We ran r2SCAN ΔSCF on an O atom (of a hydroxyl; neighbours Ga at 1.87 Å (which has 4 O), In at 2.21 Å (6 O); H at 0.991 Å; 0.99 Å from the defect) at interstitial H (charge +1; as a hydroxyl; nearest metals Ga at 2.4 Å, Ga at 2.5 Å, In at 2.5 Å, In at 2.6 Å and Zn at 3.3 Å) in amorphous InGaZnO4 (a-InGaZnO4) (remark: a learned potential made the glass; without the cell's charged background, about 0.2 eV higher per unit of positive charge) and found that its O 1s XPS binding energy shift vs. the mean over O atoms in the defect-free film is 1.45 eV.